zirconium tin platinum sulfide (Zr2SnPtS8) in C2/m, monoclinic by PBE+D3(BJ) -> energy relative to the composition-weighted average of ZrPtS4 and ZrSnS4 in their P2/m forms 3.731 meV/atom